First-principles data

Zr6CN2 (P-31m, trigonal); DFT-PBEsol; mean atomic volume 16.2 A^3/atom
HfTiTe3 (P2_1/m, monoclinic); DFT-PBEsol; mean atomic volume 25.1 A^3/atom
ZrTiO4 (I-4m2, tetragonal), m/n superlattice, m = 1, n = 1; PBEsol+U; mean atomic volume 13.0 A^3/atom
Co3Ru3Al5Ge (Cmm2), 1 + 1 superlattice; DFT-PBEsol; mean atomic volume 12.4 A^3/atom
CdHgSe2 (P-4m2, tetragonal), m/n superlattice, m = 2, n = 2; CHGNet 0.3.0 (machine-learned potential); mean atomic volume 30.4 A^3/atom
In8BiSb (P-3m1), 2 + 2 superlattice; DFT (r2SCAN) (remark: doubtful: differences from other cells or methods may come from unequal k-meshes, smearings or other settings); mean atomic volume 27.5 A^3/atom
RbHSO3 (P-1, triclinic); DFT-PBEsol; mean atomic volume 14.9 A^3/atom
La2AgPb (Fm-3m, cubic); DFT (r2SCAN); mean atomic volume 30.2 A^3/atom
YLu (P-3m1, trigonal), m/n superlattice, m = 4, n = 4; DFT (r2SCAN); mean atomic volume 31.3 A^3/atom
HfTiCr4 (F-43m, cubic), m/n superlattice, m = 1, n = 1; DFT-PBEsol; mean atomic volume 13.7 A^3/atom
Ti2CdAu (P4mm), 1 + 1 superlattice; DFT (r2SCAN); mean atomic volume 17.6 A^3/atom
W2RuAg (P4/mmm); DFT (r2SCAN); mean atomic volume 15.3 A^3/atom